{"formula": "BiSbIn2O6", "sg": "Pmn21", "case": "+2% uniaxial strain along [001]", "xc": "optB88-vdW", "energy relative to the unstrained cell [meV/atom]": 2.089, "uniaxial stress, positive in tension [GPa]": 2.520}
{"formula": "orthorhombic MoB", "case": "+0.5% biaxial strain in the (010) plane", "xc": "PET-OMat-S (machine-learned potential)", "energy relative to the unstrained cell [meV/atom]": 0.777, "mean in-plane stress, positive in tension [GPa]": 2.465}
{"formula": "rhombohedral SnGe4Se4Te", "sg": "R3m", "case": "-1.5% biaxial strain in the (0001) plane", "xc": "DFT (PBEsol)", "remark": "doubtful: it relaxed to a cell whose proportions differ from the given one's by over 8%", "energy relative to the unstrained cell [meV/atom]": 3.318, "mean in-plane stress, positive in tension [GPa]": -1.513}
{"formula": "rhombohedral LiSc2NbO6", "sg": "R3", "case": "+4.5% biaxial strain in the (0001) plane", "xc": "r2SCAN meta-GGA", "energy relative to the unstrained cell [meV/atom]": 43.87, "mean in-plane stress, positive in tension [GPa]": 12.84}
{"formula": "hexagonal TeAsCl", "sg": "P63mc", "case": "+2.4% uniaxial strain along [1-100], other dimensions held", "xc": "r2SCAN+D3(BJ)", "energy relative to the unstrained cell [meV/atom]": 3.635, "uniaxial stress, positive in tension [GPa]": 1.778}
{"formula": "zincblende MgSe", "case": "+3% biaxial strain in the (001) plane", "xc": "PET-OMat-S (machine-learned potential)", "energy relative to the unstrained cell [meV/atom]": 6.154, "mean in-plane stress, positive in tension [GPa]": 1.239}
{"formula": "CsCl-type RuAl", "case": "+0.75% biaxial strain in the (110) plane", "xc": "PET-MAD-S 1.6 (machine-learned potential)", "energy relative to the unstrained cell [meV/atom]": 1.773, "mean in-plane stress, positive in tension [GPa]": 2.797}
{"formula": "hexagonal HfCu2", "sg": "P6/mmm", "case": "+2.25% biaxial strain in the (0001) plane", "xc": "PET-OMat-S (machine-learned potential)", "energy relative to the unstrained cell [meV/atom]": 6.699, "mean in-plane stress, positive in tension [GPa]": 3.422}